DFT results

| Crystal | Space group | Functional | Result |
|---|---|---|---|
| tetragonal Sc5PdAg4 | P4/mmm | r2SCAN | electron occupation of the 3d subshell per scandium atom 1.8; normalized first moment of the occupied Sc 3d projected density of states about EF -1.87 eV; electron occupation of the 4d subshell per palladium atom 9.3; normalized first moment of the occupied Pd 4d projected density of states about EF -3.63 eV; electron occupation of the 4d subshell per silver atom 9.7; normalized first moment of the occupied Ag 4d projected density of states about EF -5.38 eV |
| cubic NbIrCuGa | F-43m | r2SCAN | electron occupation of the 4s subshell per gallium atom 1.1; Ga 4s-band center vs. VBM (occupied states) -7.73 eV; electron occupation of the 4p subshell per gallium atom 2.6; Ga 4p-band center vs. VBM (occupied states) -3.86 eV |